Compound & Space group & Functional & Result \\
\hline
InTaO & P1 & r2SCAN & density 9.99 g/cm3; atomisation energy per atom 5.82 eV atom⁻¹; density of states at the Fermi level 0.32 per eV per atom \\
GaFe₇Mn₂Ba₂O₁₆ & Pc & r²SCAN+U & density 5.15 g/cm3; decomposition energy (negative if stable) 53 meV per atom \\
Ag₂CuHf & P4/nmm & r2SCAN & density 11.16 g/cm3; decomposition energy (negative if stable) 36 meV per atom; atomisation energy per atom 4.06 eV atom⁻¹; density of states at the Fermi level 0.40 per eV per atom \\
Pd₃Co₃GeSi₂ & P-62m & r2SCAN & density 8.85 g/cm3; decomposition energy (negative if stable) 137 meV per atom; atomisation energy per atom 4.73 eV atom⁻¹; density of states at the Fermi level 0.47 per eV per atom \\